r2SCAN meta-GGA run on tetragonal SrCaGe2N4 in I-4 (remark: has imaginary modes) finished: most imaginary phonon frequency = -32 cm-1, highest phonon frequency = 809 cm-1, highest longitudinal phonon frequency at gamma = 809 cm-1
r2SCAN+rVV10 run on tetragonal RbNa2TaSe4 in I-42m (remark: has imaginary modes) finished: most imaginary phonon frequency = -39 cm-1, highest phonon frequency = 295 cm-1, highest longitudinal phonon frequency at gamma = 295 cm-1
r2SCAN+U run on cubic MnZrF6 (remark: has imaginary modes) finished: most imaginary phonon frequency = -20 cm-1, highest phonon frequency = 642 cm-1
r2SCAN+rVV10 run on trigonal RbNaThBr6 in P-31c (remark: has imaginary modes) finished: most imaginary phonon frequency = -9 cm-1, highest phonon frequency = 214 cm-1, highest longitudinal phonon frequency at gamma = 214 cm-1
r2SCAN+U run on monoclinic W3O6(P2O7) in P2_1/m (remark: has imaginary modes) finished: most imaginary phonon frequency = -55 cm-1
r2SCAN meta-GGA run on SrAgVO4 in P21/m (remark: has imaginary modes) finished: most imaginary phonon frequency = -39 cm-1, highest phonon frequency = 921 cm-1, highest longitudinal phonon frequency at gamma = 921 cm-1
r2SCAN+rVV10 run on Ba3GeO in I4/mcm (remark: has imaginary modes) finished: most imaginary phonon frequency = -26 cm-1
r2SCAN meta-GGA run on orthorhombic SrNbO2N in Ima2 (remark: has imaginary modes) finished: most imaginary phonon frequency = -243 cm-1, highest phonon frequency = 976 cm-1, highest longitudinal phonon frequency at gamma = 976 cm-1
r2SCAN+U run on CaMn(SO4)2 in C2/m (remark: has imaginary modes) finished: most imaginary phonon frequency = -48 cm-1, highest phonon frequency = 1254 cm-1, highest longitudinal phonon frequency at gamma = 1254 cm-1
r2SCAN meta-GGA run on cubic BaSrCaMoO6 in F-43m (remark: has imaginary modes) finished: most imaginary phonon frequency = -153 cm-1, highest phonon frequency = 833 cm-1
r2SCAN meta-GGA run on AgSb2O6 in C2/m (remark: has imaginary modes) finished: most imaginary phonon frequency = -70 cm-1
r2SCAN+U run on trigonal Sr2LaFe3O9 in P-3m1 (remark: has imaginary modes) finished: most imaginary phonon frequency = -105 cm-1
r2SCAN meta-GGA run on orthorhombic La4O4Te3 in Amm2 (remark: has imaginary modes) finished: most imaginary phonon frequency = -11 cm-1, highest phonon frequency = 493 cm-1, highest longitudinal phonon frequency at gamma = 478 cm-1
r2SCAN meta-GGA run on RbTl(SO4)2 in R32 (remark: has imaginary modes) finished: most imaginary phonon frequency = -57 cm-1, highest phonon frequency = 1262 cm-1
r2SCAN meta-GGA run on rhombohedral SrGa2O(BO3)2 in R32 (remark: has imaginary modes) finished: most imaginary phonon frequency = -61 cm-1, highest phonon frequency = 1380 cm-1, highest longitudinal phonon frequency at gamma = 1380 cm-1
r2SCAN+U+rVV10 run on orthorhombic CrOF in Cmcm (remark: has imaginary modes) finished: most imaginary phonon frequency = -21 cm-1, highest phonon frequency = 723 cm-1, highest longitudinal phonon frequency at gamma = 705 cm-1
r2SCAN+U run on AgNi2F6 in P42/mnm (remark: has imaginary modes) finished: most imaginary phonon frequency = -52 cm-1, highest phonon frequency = 525 cm-1, highest longitudinal phonon frequency at gamma = 523 cm-1
r2SCAN+rVV10 run on monoclinic Ge2AsS2 in C2/m (remark: has imaginary modes) finished: most imaginary phonon frequency = -127 cm-1, highest phonon frequency = 351 cm-1
r2SCAN meta-GGA run on huntite-type YSc3(BO3)4 (remark: has imaginary modes) finished: most imaginary phonon frequency = -42 cm-1, highest phonon frequency = 1420 cm-1, highest longitudinal phonon frequency at gamma = 1420 cm-1
r2SCAN meta-GGA run on La2Ti2O7 in Cmc21 (remark: has imaginary modes) finished: most imaginary phonon frequency = -91 cm-1, highest phonon frequency = 838 cm-1, highest longitudinal phonon frequency at gamma = 831 cm-1
r2SCAN+rVV10 run on monoclinic UO2(SeO3) in P2_1/m (remark: has imaginary modes) finished: most imaginary phonon frequency = -58 cm-1, highest phonon frequency = 1005 cm-1, highest longitudinal phonon frequency at gamma = 1005 cm-1
r2SCAN+U run on tetragonal TiVMoO6 in P4_2nm (remark: has imaginary modes) finished: most imaginary phonon frequency = -247 cm-1, highest phonon frequency = 790 cm-1
r2SCAN+rVV10 run on orthorhombic SrYCuTeSe2 in Cmcm (remark: has imaginary modes) finished: most imaginary phonon frequency = -23 cm-1, highest phonon frequency = 223 cm-1, highest longitudinal phonon frequency at gamma = 223 cm-1
r2SCAN meta-GGA run on orthorhombic Ta3O7F in Cmmm (remark: has imaginary modes) finished: most imaginary phonon frequency = -66 cm-1, highest phonon frequency = 971 cm-1, highest longitudinal phonon frequency at gamma = 971 cm-1